DFT results

We ran r²SCAN on a Pb_Al center in Al4AsSb3 (I-42m) (6.25% Pb) and found that its a-axis lattice constant is 6.103 Å, its c-axis length is 12.18 Å, its avg. dopant–NN distance (4 neighbors) is 2.904 Å and its ΔV/V (per-atom volumes) is 2.182 %.